| Compound | Symmetry | System | Theory | Volume [A^3/atom] |
|---|---|---|---|---|
| Sc2Fe | #139 | no spin | r²SCAN | 18.6 |
| HfTi5C5 | #12 | - | r²SCAN | 11.6 |
| Si3As4 | #121 | - | r²SCAN | 21.8 |
| Li2MgAl5 | #139 | - | r²SCAN | 16.8 |
| BiRhSe | #198 | - | r²SCAN+rVV10 | 21.0 |
| CoNi3Si8 | #221 | - | r²SCAN | 12.8 |
| Tc2Fe3Al4 | #164 | - | r²SCAN | 13.3 |
| CaCe3Se4 | #12 | - | r²SCAN+rVV10 | 26.8 |